According to DFT (LDA), Co2 Fe4 Mn1 Ni1 [Pmmm, orthorhombic] (superlattice with a 1 + 1 repeat) (remark: doubtful) has a mean atomic volume of 10 A^3/atom.
At the DFT (r2SCAN) level, CaHgGe [P63/mmc] shows a mean atomic volume of 24 A^3/atom.
According to DFT (r2SCAN), Lu1 N4 Ta2 Y1 [P-3m1, trigonal] (superlattice with a 3 + 3 repeat) has a volumetric mass density of 11.94 g/cm³, a mean nearest-neighbor separation of 2.261 Å, a cell length a of 3.156 Å, a lattice parameter c of 32.98 Å, a mean Lu–neighbor distance (6 nearest neighbors) of 2.300 Å and a mean Y–neighbor distance (6 nearest neighbors) of 2.347 Å.
At the DFT (r2SCAN) level, SnGeS4 [I-4] (1 + 1 superlattice) shows an electron effective mass of 0.42 mₑ.
At the DFT (PBEsol) level, Ba2H2O2BrCl [P3m1] (1 + 1 superlattice) shows an elastic-constant Debye temperature TD of 186.2 K.
According to MGGAC, Ge2 N4 O1 S1 Si2 [Cm, monoclinic] (superlattice with a 1 + 1 repeat) has a harmonic mean of the directional hole effective masses of 2.223 mₑ.
At the GFN1-xTB (tight binding) level, ordered InAs0.5P0.5 [P4/mmm, tetragonal] (superlattice with a 1 + 1 repeat) shows a bulk modulus of 96 GPa.
At the PET-MAD-S 1.6 (machine-learned potential) level, As1 Nb1 P1 Ta1 [Cm, monoclinic] (superlattice with a 1 + 1 repeat) shows a bulk modulus of 163 GPa.
According to TPSS, Al1 Ga2 In1 S2 Se2 [P3m1, trigonal] (superlattice with a 2 + 2 repeat) (remark: doubtful: it includes the strain energy of another functional's geometry) has an E_form of -0.6 eV per atom.
At the mTASK level, Co2CuAl2 [I4mm] shows a density of states within about 0.4 eV of the Fermi energy of 0.438 states/eV per atom.
At the DFT (PBEsol) level, V2IrRh [Cmmm] (2 + 2 superlattice) shows a mean atomic volume of 13 A^3/atom.
At the DFT (r2SCAN) level, La1 O8 Ta2 Y1 [P2/c, monoclinic] (superlattice with a 2 + 2 repeat) shows a mean atomic volume of 13 A^3/atom.
According to PET-MAD-S 1.6 (machine-learned potential), ordered Zn0.5Cd0.5Se [P3m1, trigonal] (superlattice with a 3 + 3 repeat) has a mean atomic volume of 26 A^3/atom.
According to PBEsol+SOC, Co3 Ga1 Sc4 [P4/mmm, tetragonal] has a total magnetic moment per atom of 0.1 μB per atom.
At the DFT (r2SCAN) level, GaVO4 [P2/c] shows a volumetric mass density of 5.286 g/cm³, a mean nearest-neighbor separation of 1.815 Å, a cell length a of 4.445 Å, a b-axis lattice constant of 5.470 Å, a lattice parameter c of 4.773 Å and a lattice parameter β (conventional cell) of 90.52 °.
At the evGW0@PBEsol level, K1 Nb1 O3 [Amm2, orthorhombic] shows a theoretical VBM–CBM gap of 4.0 eV.